First-principles data

trigonal InSr3Li2 [#164] by r2SCAN → mean Bader charge on strontium atoms 1.12 e, mean Bader charge on indium atoms -3.31 e
triclinic Rh6Ni2Cr3 [#2] by r2SCAN → net magnetization 0.0 μB per atom
K8I3BrCl4 [R-3m] by r2SCAN+rVV10 → enthalpy of formation -2.0 eV/atom
cubic SnFeSr2O6 [#225] by r2SCAN+U → real part of the dielectric function at 633 nm 1.3, imaginary part of the relative permittivity at 633 nm 1.3
tetragonal In2Pd2HfScLi2 [#115] by r2SCAN → volume-normalised absorption cross-section of a small spherical particle in water over 400–700 nm 11 μm²/μm³, volume-normalised absorption cross-section of a small spherical particle in water over 700–1350 nm 1.9 μm²/μm³
filled skutterudite Fe4NaSb12 by r2SCAN → mean Bader charge on sodium atoms 0.85 e, mean Bader charge on iron atoms 0.05 e, mean Bader charge on antimony atoms -0.09 e
trigonal SnInErCl6 [#149] by r2SCAN+rVV10 (remark: 4f levels left out) → energy above hull (E_hull) 56 meV/atom, density 3.61 g/cm3, ΔHf (incl. SOC) -1.784 eV/atom
CdGaSbO5 [C2/c] by r2SCAN → hole effective mass along [101] 2.0 mₑ, hole eff. mass (8° from [10−1]) 6.8 mₑ, hole effective mass along b 13 mₑ
Fe4Pd5Ag [P4/mmm] by r2SCAN → distance between the nearest iron and palladium atoms 2.63 Å, nearest-neighbour spacing d(Ag–Ag) 2.74 Å
triclinic C13H16ClNOS [#2] by r2SCAN+rVV10 → energy above hull (E_hull) 170 meV/atom, energy of cohesion 4.69 eV/atom, density 1.42 g/cm3
orthorhombic Sn2PtLa [#71], 119Sn Mössbauer spectrum by r2SCAN → mean IS (vs. CaSnO3 or SnO2) 1.87 mm/s
tetragonal PdRh9Nb2 [#123] by r2SCAN → spectral reflectance R(λ) at 450 nm 65 %, spectral reflectance R(λ) at 550 nm 69 %, spectral reflectance R(λ) at 633 nm 69 %, spectral reflectance R(λ) at 650 nm 68 %
orthorhombic Cu2Pt4Co [#65] by r2SCAN → interband contribution to ε2 at 3 eV 12, interband contribution to ε2 at 5 eV 4.8
orthorhombic FeAs2 (iron diarsenide) [#58] by r2SCAN → enthalpy of formation -0.1 eV/atom [experimental value: formation enthalpy -44 kJ/mol (orthorhombic)]
hexagonal Al9Co2Ba [#191] by r2SCAN → modulus of elasticity in shear 70.1 GPa, Young's modulus E 167 GPa, Poisson's ratio 0.19, density 3.89 g/cm3, inverse volume compressibility 89.4 GPa, elastic anisotropy (universal index) 0.12
tetragonal GaZnSrGe2 [#119] by r2SCAN → N(EF) 0.24 per eV per atom
MgRhGe4 [I4/mcm] by r2SCAN → L* 80, CIELAB red-green coordinate a* 2, color parameter b* -1, C* 2
trigonal RuCoLaO6 [#149] by r2SCAN+U → magnitude of the Co quadrupole coupling constant 1.03 MHz, highest Co NQR frequency 0.221 MHz, Vzz(Ru) -1.34 ×10²¹ V/m², EFG asymmetry parameter η at the Ru site 0.00, magnitude of the Ru quadrupole coupling constant 14.9 MHz, highest Ru NQR frequency 4.46 MHz
Ag3IrI2F6 [C2/m] by HSE06 → calculated lowest direct bandgap 0.37 eV
PtCu4Ga [P-3m1] by r2SCAN → enthalpy of formation -0.2 eV/atom
Ba3Cu6Ga5 [Immm] by r2SCAN → N(EF) 0.56 per eV per atom
LuNiGa2 [Cmcm] by r2SCAN → enthalpy of formation -0.7 eV/atom
monoclinic C5H5ClN2 [#14] by r2SCAN+rVV10 → enthalpy of formation -0.1 eV/atom
UTl3 [Pm-3m] by r2SCAN → unscreened free-electron (Drude) plasma energy 4.72 eV, lowest plasmon energy 11.02 eV, negative of the ratio of the real to the imaginary part of the permittivity at 633 nm 0.79, solar energy absorption of an opaque layer 29 %, visible light transmission (VLT) through a 10 nm film 23 %, ⟨ε2^inter⟩ (800–2500 nm) 54